{"formula": "monoclinic HfO2", "sg": "P21/c", "case": "La on Hf's site next to Sc on Hf's site, charge -1, spin 1/2, about C1 symmetry, nucleus: Sc with 7 O at 2.03 to 2.63 Å, part of the defect, 2.04 Å from the atom with the most spin", "xc": "DD-PBE0 on HSE06 geometries", "remark": "not checked against measurements; this charge is never the stable one", "e²qQ/h of ⁴⁵Sc [MHz]": 13.3}